Computed values

Calculations on NiSnF6 [R-3] with r2SCAN+U yield a maximum integrated spin magnetization within an atomic sphere of 1.76 μ_B.
With r2SCAN, we obtain for La3As2O7Cl [P4_2/mnm] a hole effective mass in the ab plane of 0.94 m_e and a hole effective mass along the c axis of 4.0 m_e.
With r2SCAN+rVV10 shifted to the HSE06 gap, we obtain for La7CoCl12 [R-3] a long-wavelength limit of the optical refractive index n∞ of 2.87, an electronic dielectric constant of 8.24, a 589 nm refractive index of 2.01, an optical anisotropy Δn in the long-wavelength limit of 0.324, an optical anisotropy Δn (589 nm) of 0.108 and a direct-transition absorption onset at α = 1 × 10⁴ cm⁻¹ of 0.63 eV.
With r2SCAN+rVV10, we obtain for RbTlSiSeS2 [C2/m] an E_above_hull of 2 meV/atom, an atomisation energy per atom of 3.78 eV atom⁻¹, a mass per unit volume of 4.44 g/cm3 and a heat of formation with spin-orbit effects included of -0.946 eV atom⁻¹.
With r2SCAN, we obtain for Sr2LaAg6 [P6/mmm] a mean Sr Bader volume of 20.2 Å³, a mean La Bader volume of 24.7 Å³ and a mean Ag Bader volume of 28.1 Å³.
With r2SCAN, we obtain for Ac2RuO6H [P2_1/c] an E_above_hull of 39 meV/atom, an atomisation energy per atom of 5.70 eV atom⁻¹, a mass per unit volume of 7.62 g/cm3 and a heat of formation with spin-orbit effects included of -2.426 eV atom⁻¹.
Calculations on CuNiI4 [C2] with r2SCAN+U+rVV10 yield a total magnetic moment per atom of 0.00 Bohr magnetons per atom.
Calculations on La2MnZrS6 [P2_1/c] with r2SCAN yield an average QTAIM charge of La of 1.96 e, an average QTAIM charge of Mn of 1.30 e, an average QTAIM charge of Zr of 2.19 e and an average QTAIM charge of S of -1.23 e.
With r2SCAN, we obtain for MgV2Rh3Sb3 [Cc] a mean Mg Bader volume of 5.8 Å³, a mean V Bader volume of 11.6 Å³, a mean Rh Bader volume of 21.6 Å³ and a mean Sb Bader volume of 24.6 Å³.
Calculations on V3Mn [R-3m] with r2SCAN yield a mean V Bader volume of 12.1 Å³ and a mean Mn Bader volume of 15.5 Å³.
With r2SCAN, we obtain for ScZnGe [Pnma] an interband part of Im ε(ω) at a photon energy of 3 eV of 18 and an interband part of Im ε(ω) at a photon energy of 5 eV of 12.
With r2SCAN, we obtain for ScCuSi2 [Cmcm] an interband part of Im ε(ω) at a photon energy of 0.5 eV of 61, an interband part of Im ε(ω) at a photon energy of 0.75 eV of 50, an interband part of Im ε(ω) at a photon energy of 1 eV of 44, an interband part of Im ε(ω) at a photon energy of 1.25 eV of 39, an interband part of Im ε(ω) at a photon energy of 1.5 eV of 32 and an interband part of Im ε(ω) at a photon energy of 2 eV of 20.